hexagonal MoP [P-6m2, No. 187], free-standing wire, 0.59 nm across and running along [0001],, modeled as a periodic Mo<sub>3</sub>P<sub>3</sub> cell of 6 atoms
functional: RPBE on rescaled r2SCAN geometries
remark: not checked against measurements
excess energy over the bulk crystal (0 K): 0.940 eV/atom
excess energy per nominal surface area (0 K): 1.52 J/m²

a C dangling bond (backed by three Si, a C adatom over a second-layer C) with N in place of the C near the interface of SiO2 on the polar faces of 4H-SiC, 0.4 Å into the amorphous SiO2 from interface 1, the Si face, (0001), of 4H-SiC against SiO2
functional: HSE06
remark: one site in one model; this method missed its lab check
isotropic N-14 hyperfine coupling of the atom with the most spin (charge state +1): 29.6 MHz

monoclinic WO<sub>3</sub> [P2<sub>1</sub>/c, No. 14], germanium at the tungsten position (GeW)
functional: r2SCAN
distance from the Ge atom to its nearest neighbour, O (charge +3): 1.74 Å
displacement of the Ge atom from the lattice site (charge +3): 0.86 Å
distance from the Ge atom to its nearest neighbour, O (charge +2): 1.75 Å
displacement of the Ge atom from the lattice site (charge +2): 0.75 Å
distance from the Ge atom to its nearest neighbour, O (charge -2): 1.82 Å
displacement of the Ge atom from the lattice site (charge -2): 0.06 Å

reaction Al(N(CH3)2)3(g) + Rh(CH2CHCH2)(CO)2(g) → RhAl(s) + CH3CHCH2(g) + HN(CH3)2(g) + 2 CH3NCH2(g) + 2 CO(g)
functional: RPBE//rev-vdW-DF2
remark: this method missed its lab check, putting depositions too far uphill
electronic reaction energy: 1.00 eV
reaction free energy with each gas at 1 bar (200 °C): -2.19 eV
reaction free energy with each gas at 1 bar (300 °C): -2.79 eV
reaction free energy with each gas at 1 bar (400 °C): -3.39 eV

surface reaction H<sub>2</sub>O* → OH* + H* on the Si-terminated IrSi(011) surface (axes b < a < c)
functional: RPBE//rev-vdW-DF2
remark: not checked against measurements
reaction energy (each species adsorbed separately): -0.87 eV

oxidative addition reaction RhCl(PF3)2 + CH3OH → RhH(CH3O)Cl(PF3)2 in the gas phase
functional: r2SCAN-D4//ωB97X-D3(BJ)
remark: the same calculation in ωB97M-V missed its lab check on activation energies
activation enthalpy at 298 K (from separated reactants, singlet path): 35.1 kJ/mol

alpha-cristobalite SiO<sub>2</sub> (101) surface, single silanol coverage 4.9 /nm², reaction O-H* + Si(nPr)(OMe)3 → O-Si(OMe)3* + C3H8 (first ligand exchange), in-plane supercell area 1.63 nm²
functional: transition-state theory on ωB97M-V//r2SCAN+rVV10
remark: r2SCAN+rVV10 missed its lab check on barriers; a higher saddle may lie on the way
log10 of the rate constant of crossing the barrier in s⁻¹ (from the adsorbed state, 100 °C): -16.4
log10 of the rate constant of crossing the barrier in s⁻¹ (from the adsorbed state, 200 °C): -10.4
log10 of the rate constant of crossing the barrier in s⁻¹ (from the adsorbed state, 300 °C): -6.5
log10 of the rate constant of crossing the barrier in s⁻¹ (from the adsorbed state, 400 °C): -3.7

orthorhombic CaNiGe<sub>2</sub> [Cmcm, No. 63], relaxed using the r2SCAN functional, c the shortest axis and b the longest
functional: r2SCAN + spin-orbit coupling
ballistic conductance per area (across the (111) plane): 0.595 ×10¹⁵ S/m²

two-atom system of uncharged In and Ba in free space, lowest state found, repulsive part of V(R), classical collision of moving Ba with stationary In, lab-frame projectile energy
functional: scalar-relativistic r2SCAN
remark: not checked against measurements
nuclear stopping cross section (at 220 eV): 645 eV Å²
nuclear stopping cross section (at 659 eV): 1210 eV Å²
nuclear stopping cross section (at 2196 eV): 2290 eV Å²
nuclear stopping cross section (at 6588 eV): 3680 eV Å²

SiO<sub>2</sub>/Si(110), O atom (bonded to 2 Si at 1.63 to 1.67 Å with an angle of 127°; 3.3 Å from the defect's centre; 0.9 Å into the amorphous SiO2 from the interface) at a Si dangling bond (backed by three Si, a centre of the Pb family) (charge 0; spin moment 1 μB; 0.9 Å into the Si from the interface) in a stack
functional: PBEsol ΔSCF on HSE06 geometries
remark: atoms' shifts narrowly missed their lab check; one small model of the interface; the mean of any spin-split line
core-level O 1s binding-energy shift (relative to the mean line inside the amorphous SiO2 without the defect): -1.05 eV

thermal atomic layer deposition of rhodium from Rh(cod)Cp and O<sub>3</sub> on the Rh(111) surface, doses: 10 Pa for 2 s then 100 Pa for 10 s, with 5 s purges, cod: 1,5-cyclooctadiene
functional: a mean-field microkinetic model on rev-vdW-DF2 (worse than guessing on published processes)
remark: this model missed its lab check; the model has no sink for the precursor's carbon, so any that stays limits growth; no sign that the precursor is stable; rests on which adsorbates are assumed to crowd each other; the precursor may go on decomposing, so the real window may end far lower; the film may be impure
highest temperature of the ALD window (scanned from 50 to 400 °C): 400 °C

CC(O)CHC(CF<sub>2</sub>)O* → CHC(CF<sub>2</sub>)O* + CCO* on Cu(111)
functional: r2SCAN+rVV10//rev-vdW-DF2
remark: not checked against measurements
reaction energy (each species adsorbed separately): -0.25 eV

W(110)/wz-GaN(0001)/W(110) heterostructure under short-circuit conditions, 8 cation planes thick, bcc W strained to fit the film, single domain
functional: PBEsol with a finer k-mesh on r2SCAN+rVV10 geometries
remark: the same calculation in r2SCAN+rVV10 missed its lab check; an interface reacted; a band edge is near the Fermi level in r2SCAN+rVV10, so carriers may spill into the film; includes any change in the interface's bonding
change in the electron barrier on polarization switching (pointing away from the electrode minus toward it): -1.00 eV

surface reaction OSiO_ads → SiO_ads + O_ads on NiAl(110), Al/Ni termination
functional: harmonic transition-state theory on optB88-vdW//rev-vdW-DF2
remark: the same calculation in rev-vdW-DF2 missed its lab check on barriers
log10 of the forward rate constant in s⁻¹ (200 °C): 4.6
log10 of the forward rate constant in s⁻¹ (300 °C): 6.0
log10 of the forward rate constant in s⁻¹ (400 °C): 7.1
log10 of the backward rate constant in s⁻¹ (300 °C, per site at unit coverages): 11.7

Al substituting for Si at the coincidence interface of Si-terminated CoSi2(111) with Ti(0001), one solute atom per 0.86 nm², matched at 7:12 surface cells, rotated by 10.9°, Ti strained by -2.2% and -2.2%
functional: r2SCAN
remark: this method missed its lab check; an idealized interface, with no sites tried inside the Ti; the partner has distorted; the fracture surfaces are metastable; the host has moments that may be an artifact; the interface was relaxed in a higher electronic state; the conductor would break within itself first
Rice-Wang change in the work of separation per solute atom (negative if embrittling) (solute on the CoSi2 fracture surface): 0.31 eV
change in the work of separation per area (solute on the CoSi2 fracture surface): 0.06 J/m²

hydroxylated (-111) surface of monoclinic ZrO<sub>2</sub> with 4.5 bridging OH groups per nm², N atom (bonded to H and 2 Si, and to Zr of the surface; donating an H bond to O) of intact adsorbed SiMe3(NHSiMe3), coverage 0.75 × 10¹⁴ cm⁻²
functional: r2SCAN ΔSCF on r2SCAN+rVV10 geometries
remark: its lab check passed, but had no case like this; a bond of the surface opens
core-level N 1s binding energy (from the vacuum level of the adsorbate-free surface, calibrated to one measured line): 402.73 eV

Cu3Al [Pmmn], antisite disorder, long-range order parameter 0.00, where 1 is ordered and 0 random, atoms at rest, averaged over directions
functional: PBEsol + Kubo-Greenwood
remark: not checked against measurements; over 15% unsure, as the sampled cells differ
residual resistivity: 23.7 μΩ cm

amorphous form of InGaZnO<sub>4</sub>, O atom (bonded to 2 In and 1 Zn; 2.97 Å from the defect) at an O vacancy holding two H (charge 0; as two H on metals; the missing O was bonded to 3 In and 1 Zn; nearest metals In at 2.1 Å, In at 2.3 Å, Zn at 2.3 Å, In at 2.4 Å and Zn at 2.9 Å)
functional: LAK on r2SCAN geometries
remark: such values missed their lab check; a learned potential made the glass; includes a lasting rearrangement of the glass; the sign means little, as η is near 1
quadrupole coupling C_Q of ¹⁷O: 3.59 MHz

dissociation of adsorbed SiCl<sub>2</sub> into adsorbed SiCl and an adsorbed Cl atom on Ni-terminated δ-Ni<sub>2</sub>Si(100) (axes b < a < c)
functional: RPBE//rev-vdW-DF2
remark: not checked against measurements
reaction energy (each species adsorbed separately): -0.35 eV

elementary step SiClOC(CH<sub>3</sub>)(CHC(CH<sub>3</sub>)(O))* → SiOC(CH<sub>3</sub>)(CHC(CH<sub>3</sub>)(O))* + Cl* over the Ni/Si-terminated NiSi(111) slab
functional: rev-vdW-DF2
Si-Cl distance in the transition state (breaking bond): 2.45 Å
magnitude of the transition state's imaginary frequency (rigid slab): 65 cm-1
net Bader charge on the adsorbate in the transition state: -2.68 e
zero-point correction to the forward barrier: -0.02 eV

ferroelectric o-phase (Pca21) Hf<sub>0.5</sub>Zr<sub>0.5</sub>O<sub>2</sub> (111) layer between two grounded Ru (0001) contacts, 6 cation planes thick, ordered alloy, hcp Ru strained to fit the film, abrupt single-domain model, polarization counted from cubic fluorite, with Si in place of all the outermost cations at its top interface, polarized toward the top interface
functional: r2SCAN+rVV10
remark: not checked against measurements; the film became distorted at an interface
out-of-plane polarization in the film's middle as a share of the bulk's: 120 %

HNEtMe adsorbed on a free monolayer of MoS2, coverage 0.72 per nm², intact
functional: rev-vdW-DF2//r2SCAN+rVV10
remark: not checked against measurements
adsorption energy (negative if bound): -0.40 eV

(0001) face of beta-Si<sub>3</sub>N<sub>4</sub> bearing 6.0 NH<sub>2</sub> and 6.0 NH species per square nanometre, C atom (bonded to 2 H, C and Ga; one of 3 alike) of intact adsorbed GaEt3, coverage 0.67 × 10¹⁴ cm⁻²
functional: r2SCAN+rVV10
bond length C-H: 1.10 Å
bond length C-C: 1.53 Å
bond length C-Ga: 1.99 Å
height above the adsorbate-free surface's top heavy atom: 2.6 Å

Be and Sn co-doped wurtzite AlN (8.33% and 8.33% of cation sites, respectively), unstressed, disorder represented by a single Al<sub>40</sub>Be<sub>4</sub>Sn<sub>4</sub>N<sub>48</sub> quasirandom cell
functional: r2SCAN+rVV10
static permittivity perpendicular to c (at fixed strain): 8.58
static permittivity along c (at fixed strain): 10.32